DFT results

formula	symmetry	method	remark	result
tetragonal Ca2MgCrO6	I4/m	r2SCAN	doubtful	reciprocal of the direction-averaged inverse hole effective mass 2.158 m_0
monoclinic Rb2ZrCl2Br4	C2/m	mTASK	doubtful	reciprocal of the direction-averaged inverse hole effective mass 2.485 m_0
Rb2AgAlI6	Fm-3m	mTASK	doubtful	reciprocal of the direction-averaged inverse hole effective mass 0.467 m_0
Ba2MgAl2As4	C2/m	r2SCAN	-	reciprocal of the direction-averaged inverse hole effective mass 0.500 m_0; G_Hill 27.92 GPa; Hill Young's modulus E_H 70.37 GPa; Poisson's ratio (Voigt–Reuss–Hill average) 0.260; longitudinal wave speed c_L in a polycrystal 4.290 km s⁻¹
monoclinic Sb3InSe2S2Te2	Cm	r2SCAN+D3(BJ)	-	reciprocal of the direction-averaged inverse hole effective mass 0.283 m_0
tetragonal Pb4SSe2Te	P-4m2	GAM	doubtful	reciprocal of the direction-averaged inverse hole effective mass 0.585 m_0
monoclinic K2TlGaSe6	Cm	TPSS	-	reciprocal of the direction-averaged inverse hole effective mass 0.374 m_0
trigonal BaPtSO6	P312	r2SCAN+D3(BJ)	-	reciprocal of the direction-averaged inverse hole effective mass 3.037 m_0
tetragonal KMg4P3	P4/mmm	MGGAC	doubtful	reciprocal of the direction-averaged inverse hole effective mass 0.837 m_0
Cs2AuCl	Fm-3m	r2SCAN	-	reciprocal of the direction-averaged inverse hole effective mass 2.034 m_0
tetragonal Ba4Cl3FAt4	I-42m	SCAN+rVV10	-	reciprocal of the direction-averaged inverse hole effective mass 0.853 m_0
tetragonal Rb2SeCl4I2	I4/mmm	EV93	-	reciprocal of the direction-averaged inverse hole effective mass 1.956 m_0